We ran PBEsol on YCuAs in P-6m2, hexagonal and found that its volume is 18 Å³/atom. When Pb5SnS5Te in P3m1, trigonal is calculated with HISS, the volume is 29 Å³/atom. When TiNiCoAl in F-43m, cubic (at 8 GPa) is calculated with BEEF-vdW, the volume is 12 Å³/atom. We ran MACE-MPA-0 (machine-learned potential) on K2SnH6 in P-3m1 and found that its volume is 15 Å³/atom. We ran PBEsol on MgBeGe2P4 in I-4, tetragonal and found that its volume is 20 Å³/atom. We ran r2SCAN on TiTaRuAl in Pmmm, orthorhombic and found that its volume is 15 Å³/atom. We ran AM05 on HfCo3B in Pm-3m and found that its volume is 11 Å³/atom. When W2Ni in I4/mcm is calculated with r2SCAN, the volume is 14 Å³/atom. We ran PBEsol on La2W4SiGe3C2 in I4mm, tetragonal and found that its volume is 16 Å³/atom. We ran PBEsol on LaTiPt2Al in I-4m2, tetragonal and found that its volume is 20 Å³/atom. When Ca3GaN in Pm-3m, cubic is calculated with vdW-DF3-opt1, the volume is 22 Å³/atom. We ran optB88-vdW on SnGe2As3 in Cm, monoclinic and found that its volume is 26 Å³/atom.